DFT results

Na4IrO4 [C2/m]
functional: DFT (r2SCAN)
remark: without LO-TO splitting
top zone-centre optical mode: 755 1/cm